{"formula": "NiS6F2 (11-1)", "sg": "C2/m", "case": "outermost layer 2 S, subsurface F, from the bulk band edges", "xc": "HSE", "VBM depth below vacuum [eV]": 6.28}
{"formula": "Sr3LaRhO6 (11-20)", "sg": "R-3c", "case": "outermost layer 2 Sr, subsurface 2 O", "xc": "r²SCAN", "lowest empty surface level below the bottom of the conduction band [eV]": 0.24, "mean of the two principal surface stresses (tension positive) [N/m]": 0.4}
{"formula": "GeSe", "sg": "R-3m", "xc": "HSE", "computed single-layer band gap [eV]": 3.03}
{"formula": "zinc-blende GaAs", "case": "complex of a Sn substitutional on Ga and a Be substitutional on Ga", "xc": "HSE", "pairing energy for EF at the VBM (isolated defects minus complex) [eV]": 0.31, "pairing energy for EF at midgap (isolated defects minus complex) [eV]": 0.31, "pairing energy for EF at the CBM (isolated defects minus complex) [eV]": 0.31, "pairing energy for neutral defects (isolated defects minus complex) [eV]": 1.66}
{"formula": "CaPt2", "sg": "P63/mmc", "case": "dilute Si dopant", "xc": "r²SCAN", "remark": "it replaces Pt; with a chemical potential of -0.75 eV for the replaced atom", "solution energy E_sol (elemental solute reference) [eV]": -1.18}
{"formula": "marcasite FeTe2", "sg": "Pnnm", "case": "Br on Te's site, in the growth that favours it most", "xc": "r2SCAN with HSE06 band edges", "energy of defect formation with the Fermi level at the gap centre [eV]": 1.73}
{"formula": "ScPd2Zn3", "sg": "P6/mmm", "case": "(10-10) surface, ending in half a plane of Pd over ScZn", "xc": "r²SCAN", "work function Φ [eV]": 3.84}
{"formula": "Y3TaO7", "sg": "C2221", "case": "neutral O monovacancy, Wyckoff position 4b (0, 0.43, 0.25), in the O-rich limit", "xc": "r²SCAN", "E_form [eV]": 6.29}
{"formula": "InAsS3", "sg": "Cmc21", "case": "S on As's site", "xc": "r2SCAN+rVV10 with HSE06 band edges", "unpaired-spin count for q = +1": 0.00, "unpaired-spin count for q = 0": 1, "unpaired-spin count for q = -1": 0.00}
{"formula": "NdAg2Ge2", "sg": "I4/mmm", "case": "(001) surface, ending in half a plane of Ag over Ge", "xc": "r²SCAN", "outward displacement of the outermost Ag atoms relative to the slab centre [angstrom]": -0.57}
{"formula": "Ta2IrS6", "sg": "C2/m", "xc": "r2SCAN+rVV10", "computed single-layer band gap [eV]": 0.00}
{"formula": "Rb2S2", "sg": "P-62m", "case": "Rb vacancy, site 3g at 0.64 0 0.5", "xc": "r2SCAN+rVV10 with HSE06 band edges", "remark": "further charges may be stable", "emission FWHM at room temperature for electron capture in charge state 0 [eV]": 0.44}
{"formula": "ordered In0.25Ga0.75N", "sg": "Cm", "case": "Ga monovacancy, 2a site at (0.75, 0, 0.09)", "xc": "HSE", "remark": "further charges may be stable", "E(−1/−2) - E_VBM [eV]": 1.67, "E_CBM - E(−1/−2) [eV]": 0.51, "E(−2/−3) - E_VBM [eV]": 1.86, "E_CBM - E(−2/−3) [eV]": 0.32}
{"formula": "MoNiP8", "sg": "P-31c", "case": "neutral P vacancy, site 12i at 0.05 0.32 0.65, P-rich", "xc": "r²SCAN", "E_form [eV]": 1.39}
{"formula": "rock-salt TaC", "case": "dilute Pd dopant", "xc": "r²SCAN", "remark": "it replaces Ta; with a chemical potential of -1.38 eV for the replaced atom", "solution energy E_sol (elemental solute reference) [eV]": 3.43}
{"formula": "KTbS2", "sg": "R-3m", "case": "Tb monovacancy", "xc": "r2SCAN+rVV10 with HSE06 band edges", "remark": "further charges may be stable", "ZPL (e⁻ capture at q = -2) [eV]": 1.58, "relaxation energy E_rel (electron capture, initial charge -2) [eV]": 0.59, "average phonon energy ⟨ħω⟩ for electron trapping at a defect of charge -2 [meV]": 23, "lower limit of the Huang-Rhys parameter for electron capture at q = -2": 25.5, "classical barrier for nonradiative electron capture in the -2 charge state [eV]": 0.42, "free-to-bound emission peak (radiative electron capture, initial q = -2) [eV]": 0.99}
{"formula": "Mg3Se2S", "sg": "Cc", "case": "Br substitutional on Se, 4a site at (0.38, 0.08, 0.13)", "xc": "HSE", "E(+1/0) - E_VBM [eV]": 3.77, "E_CBM - E(+1/0) [eV]": 0.08}
{"formula": "B20 RhSn (111)", "case": "outermost layer 3 Rh, subsurface 3 Sn", "xc": "r²SCAN", "work function Φ [eV]": 4.59}
{"formula": "Ca3MgO4", "sg": "Cmmm", "case": "Li on Ca's site, site 2a at 0 0 0, in the growth that favours it most", "xc": "r2SCAN with HSE06 band edges", "charge-state +1 formation energy (EF at the VB maximum) [eV]": 0.98, "charge-state 0 formation energy (EF at the VB maximum) [eV]": 1.26, "charge-state -1 formation energy (EF at the VB maximum) [eV]": 2.04}
{"formula": "MoPt2 (011)", "sg": "Immm", "case": "outermost layer Pt, subsurface Mo", "xc": "r²SCAN", "E_surf [J/m^2]": 2.82}
{"formula": "B2 YAu (100)", "case": "outermost layer half a plane of Au, subsurface Y", "xc": "r²SCAN", "mean of the two principal surface stresses (tension positive) [N/m]": 0.4}
{"formula": "Zn3Ta2O8", "sg": "C2/c", "case": "diffusion of interstitial Zn, ion charge: 2, path: the easiest", "xc": "r2SCAN on a learned potential's paths", "E_mig [eV]": 0.50}
{"formula": "Sr5Bi3 (10-11)", "sg": "P63/mcm", "case": "outermost layer half a plane of Sr, subsurface Bi", "xc": "r2SCAN+rVV10", "mean of the two principal surface stresses (tension positive) [N/m]": 0.1}
{"formula": "Y3InO6", "sg": "R-3", "case": "(14-50) surface, ending in O over YO, from the bulk band edges", "xc": "r²SCAN", "VBM depth below vacuum [eV]": 5.23}